DFT results

Calculations on MnCoPdNi in Pmm2 with BLYP yield an electronic density of states near the Fermi level (within about 0.2 eV) of 0.801 states/eV per atom, a mean Fermi velocity ⟨v_F⟩ of 2.801 10⁵ m/s, a spin polarization ratio near the Fermi energy of -48.82 % and a largest on-site spin moment of 3.316 μB. With GGA-PBE, we obtain for a (110) film of RuTi (thickness ≈ 9 Å, Al substituted for the outermost Ti) an electronic density of states near the Fermi level (within about 0.2 eV) of 0.577 states/eV per atom. With GGA-PBEsol, we obtain for a (100)-oriented Ag2NiSn surface in No. 129 (8.4 Å thick layer) an electronic density of states near the Fermi level (within about 0.2 eV) of 0.444 states/eV per atom. With DFT-LDA, we obtain for the (001) surface of rock-salt ZrN in Fm-3m (6.9 Å film) an electronic density of states near the Fermi level (within about 0.2 eV) of 0.319 states/eV per atom. With r2SCAN meta-GGA, we obtain for a (001) film of Mo (thickness ≈ 11 Å, W substituted for the outermost Mo) an electronic density of states near the Fermi level (within about 0.2 eV) of 0.900 states/eV per atom. Calculations on a (100)-oriented C16 Al2Cu surface (11.9 Å thick layer) with AM05 yield an electronic density of states near the Fermi level (within about 0.2 eV) of 0.397 states/eV per atom. Calculations on a (100)-oriented CFe2SiTh surface in No. 63 (5.8 Å thick layer) with r2SCAN+rVV10 yield an electronic density of states near the Fermi level (within about 0.2 eV) of 0.749 states/eV per atom, a spin polarization ratio near the Fermi energy of -21.80 % and a largest on-site spin moment of 1.718 μB. With DFT-LDA, we obtain for a (110)-oriented B2 CoFe surface (5.9 Å thick layer) an electronic density of states near the Fermi level (within about 0.2 eV) of 0.789 states/eV per atom, a spin polarization ratio near the Fermi energy of -55.73 % and a largest on-site spin moment of 2.814 μB. Calculations on the (110) surface of Ag2Cd in Immm (9.8 Å film) with optB88-vdW yield an electronic density of states near the Fermi level (within about 0.2 eV) of 0.343 states/eV per atom. With PW91, we obtain for a (110)-oriented Co2IrNi surface in No. 47 (8.4 Å thick layer) (remark: not the ground state) an electronic density of states near the Fermi level (within about 0.2 eV) of 1.525 states/eV per atom, a spin polarization ratio near the Fermi energy of -46.01 % and a largest on-site spin moment of 1.809 μB. Calculations on a sheet of In3Te4 in No. 166 (1 ML) with LDA (VWN) yield an electronic density of states near the Fermi level (within about 0.2 eV) of 0.203 states/eV per atom. With r2SCAN meta-GGA, we obtain for a (0001)-oriented hcp In surface (13.2 Å thick layer) an electronic density of states near the Fermi level (within about 0.2 eV) of 0.477 states/eV per atom.